Calculated properties

La6Rh3Te [P21/m] was studied in DFT-r2SCAN, where its n(Te 5s) per atom summed over filled states equals 1.7, its Te 5s-band center vs. E_F (occupied states) equals -11.92 eV, its n(Te 5p) per atom summed over filled states equals 4.5 and its Te 5p-band center vs. E_F (occupied states) equals -3.67 eV.